Calculated properties

Within r2SCAN meta-GGA, BaV2O6 (P-31m) is found to have an electron density of states mass of 6.1 m_e, an effective density of conduction states at 300 K of 3.8e+20 per cm³, a distance to the next conduction band of 0.45 eV, a hole mass of 1.2 m_e, a hole density of states mass of 1.1 m_e and an effective density of valence states at 300 K of 3e+19 per cm³. MgPt₃(SO₄)₆ (No. 146) was studied in r2SCAN meta-GGA, where its electron density of states mass equals 23 m_e, its effective density of conduction states at 300 K equals 2.8e+21 per cm³, its distance to the next conduction band of its spin equals 0.00 eV, its distance to the conduction bottom of the other spin equals 0.01 eV, its hole mass equals 45 m_e and its hole density of states mass equals 14 m_e. CaYAuTe3 (Cmcm) was studied in r2SCAN+rVV10, where its electron density of states mass equals 1.2 m_e, its effective density of conduction states at 300 K equals 3.4e+19 per cm³, its distance to the next conduction band equals 0.00 eV, its hole mass equals 0.50 m_e, its hole density of states mass equals 0.79 m_e and its effective density of valence states at 300 K equals 1.8e+19 per cm³. Within r2SCAN+U, CoRh₂TiO₆ (No. 146) is found to have an electron density of states mass of 6.0 m_e, an effective density of conduction states at 300 K of 3.7e+20 per cm³, a distance to the next conduction band of its spin of 0.21 eV, a distance to the conduction bottom of the other spin of 0.03 eV, a hole mass of 3.4 m_e and a hole density of states mass of 3.3 m_e.